Calculated properties

We ran r2SCAN on Y<sub>3</sub>RhPt<sub>2</sub>Sn<sub>3</sub> [No. 189] and found that its bulk modulus B<sub>0</sub> is 118 GPa.

When Tl<sub>2</sub>TiO<sub>3</sub> [No. 62] is calculated with r2SCAN, the bulk modulus B<sub>0</sub> is 26 GPa.

When Fe2VSi [Fm-3m] is calculated with r2SCAN, the bulk modulus B<sub>0</sub> is 209 GPa.

When ScAu<sub>2</sub>Sb [No. 123] is calculated with r2SCAN, the bulk modulus B<sub>0</sub> is 104 GPa.